Computed values

1. intermetallic Ti<sub>4</sub>RuFe<sub>3</sub> in P4/mmm, (110) surface, 6.3 Å film: SevenNet-0 (machine-learned potential) γ<sub>surf</sub> 1.92 J m⁻²
2. uranium diantimonide (USb<sub>2</sub>) in P4/nmm, P dopant on a Sb site (5-fold site), 1 in 16: TASK density of states within about 0.4 eV of the Fermi energy 1.099 states/eV per atom, spin polarisation in the vicinity of the Fermi level 4.10 %, highest spin magnetic moment among all atomic sites 2.274 Bohr magnetons
3. Sr2MnGe2O7 in P-421m: PBEsol+DMFT largest long-lived d-shell local moment in the paramagnetic state 4.831 Bohr magnetons, maximum equal-time d-shell moment 4.848 Bohr magnetons
4. monoclinic Sb2SSeTe in Cm, atomically thin sheet, 2-layer slab: rVV10 cleavage energy 0.42 J m⁻²
5. HfSbSe<sub>4</sub> in C2/m, isolated sheet, 2 layers: optB88-vdW density of states within about 0.2 eV of the Fermi energy 0.429 states/eV per atom
6. intermetallic Hf<sub>3</sub>Ru<sub>2</sub>Pd in P4/mmm, (101) surface, 12.1 Å film: rev-vdW-DF2 (remark: doubtful: it includes the strain energy of another functional's geometry) γ<sub>surf</sub> 2.56 J m⁻²
7. Au4Ag3Sn2 in C2/m, (100) surface, 17.5 Å film: MACE-MPA-0 (machine-learned potential) γ<sub>surf</sub> 0.57 J m⁻²
8. alpha-PbO2-type germanium dioxide in Pbcn, Se dopant on an O site, 1 in 16: LDA (VWN) calculated widest gap in the density of states around E<sub>F</sub> 0.505 eV, calculated occupied-unoccupied gap 0.505 eV [measured: undoped GeO2 (rutile, P42/mnm): band gap = 4.68 eV]
9. intermetallic Fe<sub>3</sub>Ga in Pm-3n, Pb dopant on a Ga site, 1 in 8: BEEF-vdW (remark: doubtful) total magnetization of the cell 52.52 Bohr magnetons
10. Zr4GaSi in I422: OFR2 formation energy from the elements -0.65 eV/atom
11. potassium thallium chloride KTlCl<sub>2</sub> in R3m, (11-20) surface, 4.3 Å film: DFT-HSE06 calculated E<sub>gap</sub> 4.73 eV
12. Sr2Pd in I4/mmm: DFT-r2SCAN a-axis length 3.794 angstrom, c lattice constant 14.44 angstrom
13. lanthanum copper phosphide La<sub>3</sub>Cu<sub>4</sub>P<sub>4</sub> in Immm, neutral vacancy on the Cu sublattice (4-fold site), 33-atom cell, from the pure elements: DFT-r2SCAN formation energy -0.03 eV
14. K2ThSnSe4 in P2/m, neutral Th vacancy, 32-atom cell: r2SCANh calculated widest gap in the density of states around E<sub>F</sub> 1.443 eV, calculated occupied-unoccupied gap 1.268 eV
15. B5N4As in Imm2, Si substituting for B (next to 4 N), 1 in 25: DFT (LDA) density of states within about 0.4 eV of the Fermi energy 0.047 states/eV per atom
16. intermetallic ScRh<sub>6</sub>Ga<sub>5</sub> in Cmmm, (010) surface, 19.2 Å film: HISS (remark: doubtful: it includes the strain energy of another functional's geometry) γ<sub>surf</sub> 1.66 J m⁻²
17. AuSe<sub>6</sub>Br<sub>2</sub> in P-1: DFT (LDA) (remark: doubtful: the average over energy may be far from the value at the Fermi level itself, and can even change the other way) density of states within about 0.4 eV of the Fermi energy 0.323 states/eV per atom
18. Zr2AuAl2 in C2/m, Pd substituting for Au, 8.33% Pd: DFT-HSE06 density of states within about 0.4 eV of the Fermi energy 0.429 states/eV per atom
19. V6ZnHgN in I4/mmm: DFT-PBEsol calculated E<sub>gap</sub> 0.00 eV
20. iron oxide Fe<sub>9</sub>O<sub>10</sub> in P-1, neutral interstitial Fe, 38-atom cell: r2SCAN+rVV10 (remark: not the ground state) density of states within about 0.4 eV of the Fermi energy 0.350 states/eV per atom, spin polarisation in the vicinity of the Fermi level -99.96 %, total magnetization of the cell 78 Bohr magnetons, highest spin magnetic moment among all atomic sites 3.665 Bohr magnetons
21. platinum digermanide (PtGe<sub>2</sub>) in Fm-3m, (111) surface, 10.4 Å film: TM (remark: doubtful: it includes the strain energy of another functional's geometry) γ<sub>surf</sub> 0.80 J m⁻²
22. Zr3N in R-3c, (11-20) surface, 14.0 Å film: DFT-r2SCAN density of states within about 0.2 eV of the Fermi energy 0.773 states/eV per atom
23. Ca2MgO3 in Immm, (001) surface, 9.8 Å film: rMS-RPBEl E<sub>vac</sub> − E<sub>VBM</sub> 3.11 eV
24. rubidium manganese bromide Rb<sub>3</sub>Mn<sub>2</sub>Br<sub>7</sub> in I4/mmm, neutral vacancy on the Mn sublattice, 24-atom cell: r2SCAN+rVV10 (remark: not the ground state) total magnetization of the cell 13 Bohr magnetons, highest spin magnetic moment among all atomic sites 4.318 Bohr magnetons
25. Pt<sub>5</sub>SSe<sub>5</sub>Te<sub>4</sub> in P3m1, P dopant on a Se site (site 2 of 5), 1 in 15: MACE-MPA-0 (machine-learned potential) (remark: doubtful: it includes the strain energy of another functional's geometry) substitution energy 0.22 eV
26. intermetallic TiV in P4/nmm, (001) surface, 6.4 Å film: DFT-HSE06 density of states within about 0.2 eV of the Fermi energy 0.739 states/eV per atom
27. KMnF<sub>2</sub>Cl<sub>2</sub> in C2/m: DFT-r2SCAN (remark: not the ground state) highest spin magnetic moment among all atomic sites 3.353 Bohr magnetons
28. intermetallic Ca<sub>4</sub>AuGa<sub>3</sub> in Pmm2, Pt dopant on an Au site, 1 in 4: DFT-r2SCAN a-axis length 4.168 angstrom, cell length b 4.383 angstrom, c lattice constant 11.27 angstrom, ⟨d<sub>NN</sub>⟩ (dopant site, 2-fold coordination) 2.507 angstrom, relative change in volume per atom -0.356 %
29. H<sub>6</sub>InGaN<sub>2</sub>F<sub>6</sub> in Cm: DFT-r2SCAN crystallographic density D<sub>x</sub> 3.498 g/cm3, mean nearest-neighbor separation 1.471 angstrom, a-axis length 9.731 angstrom, cell length b 5.693 angstrom, c lattice constant 5.700 angstrom, conventional-cell β 90.64 deg
30. tantalum boride Ta<sub>3</sub>B<sub>2</sub> in P4/mbm, Au dopant on a Ta site (12-fold site), 1 in 18: DFT-r2SCAN a-axis length 6.182 angstrom, c lattice constant 3.285 angstrom, ⟨d<sub>NN</sub>⟩ (dopant site, 12-fold coordination) 2.745 angstrom, relative change in volume per atom -0.058 %
31. intermetallic NbPtAu in Cmcm, (001) surface, 4.6 Å film: DFT-PBEsol work function φ 4.90 eV
32. CaCu6As2 in P4/mmm, neutral As vacancy, 36-atom cell: DFT-PBEsol density of states within about 0.4 eV of the Fermi energy 0.328 states/eV per atom